1. Pm-3m Na3OCl(110) on P-3m1 TiS2(0001): r2SCAN+rVV10 with HSE06 band edges valence band offset of Na3OCl with respect to TiS2 -0.422 eV, conduction band offset of Na3OCl with respect to TiS2 2.62 eV
2. B1 KF (100)/rhombohedral CdCN2 (01-12) heterointerface: r2SCAN+rVV10 with HSE06 band edges valence band offset of KF with respect to CdCN2 -2.96 eV, conduction band offset of KF with respect to CdCN2 1.84 eV
3. Cm AlGa3N4(010) [wurtzite (11-20)] on I-42d AgAlS2(103): r2SCAN+rVV10 with HSE06 band edges valence band offset of AlGa3N4 with respect to AgAlS2 -0.363 eV, conduction band offset of AlGa3N4 with respect to AgAlS2 0.178 eV
4. wurtzite-stannite Cu2HgSiS4 (010)/trigonal ZrS2 (0001) heterointerface: r2SCAN+rVV10 with HSE06 band edges valence band offset of Cu2HgSiS4 with respect to ZrS2 0.722 eV, conduction band offset of Cu2HgSiS4 with respect to ZrS2 0.692 eV
5. cubic Y2O3 (110)/antifluorite Na2Te (110) heterointerface: r2SCAN+rVV10 with HSE06 band edges valence band offset of Y2O3 with respect to Na2Te -2.06 eV, conduction band offset of Y2O3 with respect to Na2Te 0.901 eV
6. SiO2 (001) [P41212]/rhombohedral AgScO2 (01-12) heterointerface: r2SCAN+rVV10 with HSE06 band edges valence band offset of SiO2 with respect to AgScO2 -2.04 eV, conduction band offset of SiO2 with respect to AgScO2 2.00 eV
7. Fm-3m Rb2Te(111) on P63/mmc WSe2(0001): r2SCAN+rVV10 with HSE06 band edges valence band offset of Rb2Te with respect to WSe2 0.964 eV, conduction band offset of Rb2Te with respect to WSe2 2.07 eV
8. cubic InAs (110)/rhombohedral KErTe2 (10-14) heterointerface: r2SCAN+rVV10 with HSE06 band edges (remark: 4f levels left out) valence band offset of InAs with respect to KErTe2 -0.00264 eV, conduction band offset of InAs with respect to KErTe2 -1.36 eV